At the r2SCAN meta-GGA level, K3GeF7 (space group P4/mbm, tetragonal) shows a formation energy of -2.98 eV per atom.
At the HSE06 hybrid DFT level, LiSiS (space group P-3m1, trigonal) shows a formation energy of -0.88 eV per atom.
According to r2SCAN meta-GGA, SrPtAs (space group P-6m2, hexagonal) has a formation energy of -1.16 eV per atom.
According to r2SCAN meta-GGA, Cs2RbGaF6 (space group Fm-3m, cubic) has a formation energy of -3.07 eV per atom.
According to r2SCAN meta-GGA, Re3Tc (space group P6_3/mmc, hexagonal) has a formation energy of 0.00 eV per atom.
According to r2SCAN meta-GGA, SrSn3 (space group P4mm, tetragonal) has a formation energy of -0.40 eV per atom.
According to r²SCAN+D4, LaSbTe4 (space group P4mm, tetragonal) has a formation energy of -0.82 eV per atom.
According to r2SCAN meta-GGA, Ca2InGe2 (space group P4/mbm, tetragonal) has a formation energy of -0.62 eV per atom.
According to r²SCAN+rVV10, CH3Cl (space group Cmc21) has a formation energy of -0.32 eV per atom.
According to r²SCAN+rVV10, (HBr)(HI)2 (space group Cmc2_1, orthorhombic) has a formation energy of -0.08 eV per atom.
At the BEEF-vdW level, SrAuSi (space group P-6m2, hexagonal) shows a formation energy of -0.60 eV per atom.
At the r2SCAN meta-GGA level, Pr2MgAu4Hg2 (space group R-3m) shows a formation energy of -0.65 eV per atom.